We ran DFT-LDA on a (110) slab of Sc5Ag4Al (P4/mmm) (7.2 Å film) and found that its work function is 3.84 eV. We ran DD-RSH-CAM on substitutional Ce on the La site in Mg2LaNbN4 (Pmn21) (1 in 4) and found that its theoretical energy gap between occupied and unoccupied states is 3.623 eV, its total spin magnetic moment of the cell is 1 Bohr magnetons and its maximum spin magnetic moment on a single atom is 0.926 Bohr magnetons. When substitutional Pd on the Ag site in chalcopyrite AgAlSe2 (I-42d) (1 in 10) is calculated with DFT (r2SCAN), the substitution energy is 0.80 eV. We ran DFT (r2SCAN) on a neutral O vacancy (5-fold site) in Ca6GeO8 (Fm-3m) (30-atom cell) and found that its maximum host-atom displacement is 0.661 Å. When a neutral O interstitial defect in ZrTi3Au4 (P4mm) (32-atom cell) is calculated with DFT (r2SCAN), the maximum host-atom displacement is 0.159 Å. When a neutral Zn-site vacancy (site 3 of 3) in Cd3HgZn3S7 (R3m) (42-atom cell) is calculated with DFT (PBEsol) (remark: doubtful), the total spin magnetic moment of the cell is 0.499 Bohr magnetons and the maximum spin magnetic moment on a single atom is 0.108 Bohr magnetons. We ran optB86b-vdW on a neutral Te-site vacancy (site 2 of 4) in Cd4ZnSeTe4 (Cm) (30-atom cell, from the pure elements) (remark: doubtful: it includes the strain energy of another functional's geometry) and found that its E_form is 2.30 eV. When a (110)-oriented film of GaSnBi (about 12 Å thick) is calculated with DFT (r2SCAN) (remark: doubtful), the electronic DOS in a window of about ±0.2 eV centered on the Fermi energy is 0.426 states/eV per atom. When a neutral P vacancy (next to 2 B) in AlB2P2As (Cmc21) (72-atom cell) is calculated with DFT-LDA, the total spin magnetic moment of the cell is 0.987 Bohr magnetons and the maximum spin magnetic moment on a single atom is 0.525 Bohr magnetons. When Ir5AuZn6 (Immm) is calculated with DFT (r2SCAN), the unit-cell parameter a is 4.258 Å, the unit-cell parameter b is 6.084 Å and the length of lattice vector c is 12.76 Å. When substitutional F on the O site in CsZn2BO3Cl2 (R32) (1 in 12) is calculated with hybrid DFT (HSE06), the theoretical widest band gap in the vicinity of the Fermi level is 5.279 eV and the theoretical energy gap between occupied and unoccupied states is 0.000 eV. When neutral S on the As site (site 1 of 2) in Sc6As3PS2 (C2/m) (36-atom cell) is calculated with rev-vdW-DF2, the electronic DOS in a window of about ±0.4 eV centered on the Fermi energy is 0.341 states/eV per atom. When a (11-20) slab of CdSn2As2 (R-3m) (4.0 Å film) is calculated with optB88-vdW (remark: doubtful: it includes the strain energy of another functional's geometry), the E_surf is 0.57 J/m2. We ran DFT (PBEsol) on a (010) slab of Ag2GeSSe2 (Cmc21) (10.7 Å film) and found that its theoretical Eg (direct) is 0.675 eV. When substitutional Cd on the Al site (6-fold site) in Sr2CaAg2Al7 (C2/m) (1 in 21) is calculated with DFT (PBEsol), the substitution energy is 0.15 eV. We ran N12 on a (100)-oriented film of LaRhSb2 (about 13 Å thick (on the ordered crystal's own axes), with Lu for the outermost La) and found that its electronic DOS in a window of about ±0.2 eV centered on the Fermi energy is 0.712 states/eV per atom. We ran mBEEF on a (110) slab of Ti2Pd2AlSb (I-42d) (8.5 Å film) and found that its work function is 4.19 eV. When the (11-20) surface of PdPt2NiGe2 (P3m1) (6.0 Å film) is calculated with DFT (PBEsol), the E_surf is 1.63 J/m2. We ran DFT (PBEsol) on a (010) slab of MnFe3Co2 (Cmmm) (11.9 Å film) and found that its work function is 4.95 eV. When RhCu2Al3 (P4/mmm) is calculated with DFT (PBEsol) (remark: without LO-TO splitting), the maximum zone-center phonon frequency (no LO-TO splitting) is 352 1/cm. We ran HISS on a neutral As-site vacancy in a sheet of Sb3AsS6 (40-atom cell) (remark: doubtful) and found that its E_vac − E_VBM is 5.73 eV. We ran DFT (r2SCAN) on substitutional Sb on the Te site in a sheet of Li2TeI6 (1 in 7) and found that its total spin magnetic moment of the cell is 1 Bohr magnetons and its maximum spin magnetic moment on a single atom is 0.114 Bohr magnetons. When a neutral Au-site vacancy in a sheet of AuInTe2 (32-atom cell) is calculated with DFT (PBEsol), the CBM depth below vacuum is 4.53 eV. When Mo2S2SeTe (Pm) is calculated with DFT (r2SCAN), the me* is 0.67 m_0.